First-principles data

According to r2SCAN meta-GGA, Ba2Ag4Ga3Ge (P-4m2, #115) (remark: metallic, and in good metals electrons carry most of the heat) has a B/G ratio of 3.82, a longitudinal elastic wave velocity (v_l) of 3.29 km/s, a transverse acoustic velocity of 1.45 km/s, an average speed of sound of 1.63 km/s, a T_D of 170 K and a minimal lattice thermal conductivity (k_min) of 0.42 W/m-K. According to r2SCAN meta-GGA, Mg4MnRh5 (P4/mmm, #123) (remark: metallic, and in good metals electrons carry most of the heat) has a B/G ratio of 1.95, a longitudinal elastic wave velocity (v_l) of 5.47 km/s, a transverse acoustic velocity of 3.02 km/s, an average speed of sound of 3.36 km/s, a T_D of 410 K and a minimal lattice thermal conductivity (k_min) of 1.1 W/m-K. According to r2SCAN+U, SrCo(SeO4)2 (R-3) has a B/G ratio of 1.83, a longitudinal elastic wave velocity (v_l) of 4.73 km/s, a transverse acoustic velocity of 2.66 km/s, an average speed of sound of 2.96 km/s, a T_D of 376 K and a minimal lattice thermal conductivity (k_min) of 1.0 W/m-K. According to r2SCAN meta-GGA, Zr6RhSb2 (P-62m, #189) (remark: metallic, and in good metals electrons carry most of the heat) has a B/G ratio of 1.83, a longitudinal elastic wave velocity (v_l) of 5.31 km/s, a transverse acoustic velocity of 2.99 km/s, an average speed of sound of 3.32 km/s, a T_D of 354 K and a minimal lattice thermal conductivity (k_min) of 0.81 W/m-K.